crystal  space group  system  functional  remark  result
HfZrSnTe6  P312  -  optB88-vdW  -  V/N 33 Å^3/atom
ordered CdSn0.5Ge0.5P2  I-4  biaxially strained by +1.2% in the (100) plane  DFT (LDA)  -  energy relative to the unstrained structure 1.887 meV per atom; average in-plane stress (tensile positive) 1.154 GPa
ScCo3C  Pm-3m  -  GAM  -  electronic DOS in a window of about ±0.2 eV centered on the Fermi energy 0.484 states/eV per atom
BaTe3  Cmcm  -  DFT-PBEsol  -  V/N 38 Å^3/atom
Cs2MgSiTe4  I-42m  -  PET-OMat-S (machine-learned potential)  -  lowest zone-center optical phonon frequency (negative if imaginary) 32.93 cm-1
CsRbK2ZnSb2  R3m  -  DFT-PBEsol  doubtful  average high-frequency dielectric constant 5.270; n_avg (long-wavelength limit, mean over directions) 2.296
ordered Si0.5Ge0.5N  Pmn2_1  -  DFT-r2SCAN  -  average distance d_avg from Ge to the 3 nearest atoms 1.862 Å
Ba3GeO  Imma  -  r2SCAN+rVV10  -  V/N 30 Å^3/atom